bare molybdenum(110), full inhibitor layer of phenol (bound by phenol → C6H5O* + ½ H2), 1.54 nm² supercell, coverage of 2.6 molecules/nm²; rev-vdW-DF2//r²SCAN+rVV10 (remark: r2SCAN+rVV10 missed its lab check on layers' densities and losses); mean reaction energy per molecule: -3.10 eV; reaction energy of putting back the most weakly held molecule: -2.71 eV